With r2SCAN, we obtain for Sc6In2O (Fm-3m) a density of states within about 0.2 eV of the Fermi level of 1.097 states/eV per atom.
Calculations on rock-salt InAs (Fm-3m) (+2% biaxial strain in the (001) plane) with AM05 yield a density of states within about 0.2 eV of the Fermi level of 0.607 states/eV per atom and a mean Fermi velocity of 7.995 10⁵ m/s.
With optB88-vdW, we obtain for ordered TiPdIn0.5Ga0.5 (P-6m2) a density of states within about 0.2 eV of the Fermi level of 0.727 states/eV per atom.
With r²SCAN+SOC, we obtain for ZnPd6Hf (P4/mmm) a density of states within about 0.2 eV of the Fermi level of 0.725 states/eV per atom.
Calculations on GaNb4GeC2 (P-6m2) with SG4 yield a density of states within about 0.2 eV of the Fermi level of 0.397 states/eV per atom.
With r2SCAN, we obtain for Pb3Ge5 (Amm2) a density of states within about 0.2 eV of the Fermi level of 0.164 states/eV per atom.
Calculations on CoCr3Nb2 (R-3m) with HSE03 yield a density of states within about 0.2 eV of the Fermi level of 0.870 states/eV per atom.
With vdW-DF-C09, we obtain for PtCu2Ni (P4/mmm) (on the lattice of NiCu2In) a density of states within about 0.2 eV of the Fermi level of 1.314 states/eV per atom, a mean Fermi velocity of 2.594 10⁵ m/s, a spin polarisation near the Fermi level of -30.97 % and a largest spin moment on one atom of 0.243 μB.
With LDA, we obtain for MnHf4 (I4/m) (on the lattice of Ta4Mn) a density of states within about 0.2 eV of the Fermi level of 0.934 states/eV per atom.
With HSE06, we obtain for InAu2Cu (P4/mmm) a density of states within about 0.2 eV of the Fermi level of 0.231 states/eV per atom and a mean Fermi velocity of 14.22 10⁵ m/s.
As measured, unstrained Au (Fm-3m) has a plasma energy of 8.6 eV (Drude fit to optical data). With revTPSS, we obtain for gold (+1% uniaxial strain along [110]) a density of states within about 0.2 eV of the Fermi level of 0.285 states/eV per atom, a mean Fermi velocity of 13.47 10⁵ m/s, a Drude plasma energy (mean over directions) of 8.864 eV and a resistivity times mean free path, ρλ (mean over directions) of 8.553 10⁻¹⁶ Ω m².
Calculations on NiLiP (P4/nmm) with WC yield a density of states within about 0.2 eV of the Fermi level of 0.672 states/eV per atom.
With HISS+SOC, we obtain for Pt6WTa (P-6m2) a density of states within about 0.2 eV of the Fermi level of 0.251 states/eV per atom.
Calculations on SrZnGa4 (P6/mmm) with AM05 yield a density of states within about 0.2 eV of the Fermi level of 0.418 states/eV per atom.
With mBEEF, we obtain for L12 TiAl3 (Pm-3m) (+1% biaxial strain in the (001) plane) a density of states within about 0.2 eV of the Fermi level of 0.555 states/eV per atom, a mean Fermi velocity of 5.329 10⁵ m/s, an energy relative to the unstrained cell of 5.248 meV/atom and a mean in-plane stress, positive in tension of 2.709 GPa.
With rVV10, we obtain for BaZn2PtAu (I4mm) a density of states within about 0.2 eV of the Fermi level of 0.432 states/eV per atom.
With optB86b-vdW, we obtain for indium(I) sulfide (Cmcm) (-4.5% biaxial strain in the (001) plane) a density of states within about 0.2 eV of the Fermi level of 0.232 states/eV per atom.
Calculations on Ga2ZrMg (P4/mmm) with PBEsol yield a density of states within about 0.2 eV of the Fermi level of 0.308 states/eV per atom, a mean Fermi velocity of 7.070 10⁵ m/s, a shear modulus (Hill average) of 64.13 GPa, a Young's modulus (Hill average) of 156.5 GPa, an elastic constant C11 of 166.1 GPa and an elastic constant C12 of 41.53 GPa.
With HSE06+D3(BJ), we obtain for ordered HfS0.5SeTe0.5 (P3m1) (+0.75% uniaxial strain along [11-20]) a density of states within about 0.2 eV of the Fermi level of 0.132 states/eV per atom, an energy relative to the unstrained cell of 0.497 meV/atom and a uniaxial stress, positive in tension of 0.846 GPa.
Calculations on ErPtSb (F-43m) with SOGGA11 yield a density of states within about 0.2 eV of the Fermi level of 2.685 states/eV per atom, a mean Fermi velocity of 0.671 10⁵ m/s, a spin polarisation near the Fermi level of -91.90 % and a largest spin moment on one atom of 2.655 μB.
With WC, we obtain for La2AsTe (R-3m) a density of states within about 0.2 eV of the Fermi level of 0.467 states/eV per atom and a mean Fermi velocity of 5.092 10⁵ m/s.
Calculations on CaSc2Pd3 (P4/mmm) (on the lattice of CaSc2Ni3) with r²SCAN+rVV10 yield a density of states within about 0.2 eV of the Fermi level of 0.515 states/eV per atom.
Calculations on B2 ruthenium aluminide (Pm-3m) (-1% biaxial strain in the (110) plane) with PBEsol yield a density of states within about 0.2 eV of the Fermi level of 0.763 states/eV per atom, a mean Fermi velocity of 5.744 10⁵ m/s, a Drude plasma energy (mean over directions) of 7.964 eV, a resistivity times mean free path, ρλ (mean over directions) of 5.483 10⁻¹⁶ Ω m², an energy relative to the unstrained cell of 3.586 meV/atom and a mean in-plane stress, positive in tension of -4.481 GPa.
Calculations on Hf3InB (Pm-3m) with optB88-vdW yield a density of states within about 0.2 eV of the Fermi level of 0.502 states/eV per atom.
Calculations on InGa3PSb3 (Cm) with r2SCAN yield a density of states within about 0.2 eV of the Fermi level of 0.388 states/eV per atom.
With r2SCAN, we obtain for TiBa2S2Te2 (I4/mmm) (on the lattice of Ba2ZrS2Te2) a density of states within about 0.2 eV of the Fermi level of 0.194 states/eV per atom.
With LDA, we obtain for RhY2Mg (P4/mmm) a density of states within about 0.2 eV of the Fermi level of 0.846 states/eV per atom.
With rev-vdW-DF2, we obtain for Hf2TiTe6 (P-3m1) a density of states within about 0.2 eV of the Fermi level of 0.350 states/eV per atom.
Calculations on Mn3MoRu2 (P4/mmm) with LDA (remark: doubtful) yield a density of states within about 0.2 eV of the Fermi level of 1.086 states/eV per atom, a spin polarisation near the Fermi level of 64.80 % and a largest spin moment on one atom of 2.720 μB.
With PBEsol, we obtain for AlGaCuZr (Pmmm) a density of states within about 0.2 eV of the Fermi level of 0.369 states/eV per atom, a mean Fermi velocity of 5.650 10⁵ m/s, a shear modulus (Hill average) of 75.18 GPa, a Young's modulus (Hill average) of 187.4 GPa, a Drude plasma energy (mean over directions) of 4.819 eV and a resistivity times mean free path, ρλ (mean over directions) of 14.48 10⁻¹⁶ Ω m².
Calculations on Zn3YMg2 (P4/mmm) with LDA (remark: doubtful) yield a density of states within about 0.2 eV of the Fermi level of 0.468 states/eV per atom.
With r2SCAN, we obtain for NiSrGe2 (R-3m) a density of states within about 0.2 eV of the Fermi level of 0.310 states/eV per atom, a mean Fermi velocity of 6.946 10⁵ m/s, a Drude plasma energy (mean over directions) of 4.551 eV, a Drude plasma energy (in the basal plane) of 5.059 eV, a Drude plasma energy (along c) of 3.309 eV and a resistivity times mean free path, ρλ (mean over directions) of 17.44 10⁻¹⁶ Ω m².